AgCu [R-3m], keeping the PtCu lattice / r2SCAN+SOC / electronic density of states near the Fermi level (within about 0.2 eV): 0.264 states/eV per atom / mean Fermi speed: 12.93 10⁵ m/s
Na2CdI4 [I-42m] / PBEsol / frequency of the lowest Γ-point optical mode (negative values denote imaginary frequencies): 16.07 1/cm
In6As5N [P31m] / PBEsol / average volume per atom: 25.5 Å^3/atom
SrMgAl4 [P6/mmm] / r2SCAN / product of resistivity and electron mean free path along the c direction: 19.26 10⁻¹⁶ Ω m²
KRhSe2 [R3m] / PBEsol (remark: without LO-TO splitting) / highest-frequency Γ mode without LO–TO splitting: 237 1/cm
YZr2 [R-3m] / r2SCAN / average volume per atom: 26.2 Å^3/atom
Ti3NbMoSi3 [P4mm] / r2SCAN / electronic density of states near the Fermi level (within about 0.2 eV): 0.743 states/eV per atom
YCd2 [P6/mmm] / HSE06 / frequency of the lowest Γ-point optical mode (negative values denote imaginary frequencies): 70.84 1/cm
KNa2P [Fm-3m] / WC / electron effective mass: 0.12 m₀
MgZn2In2O6 [R3m], ε_biax = -1% in the (11-20) plane / PBEsol / average volume per atom: 12.6 Å^3/atom
BeOsGe [I4mm] / PET-OMat-S (machine-learned potential) / average volume per atom: 12.3 Å^3/atom
Ag2AlAsS4 [P1] / LDA (remark: doubtful: it includes the strain energy of another functional's geometry) / heat of formation: -0.44 eV per atom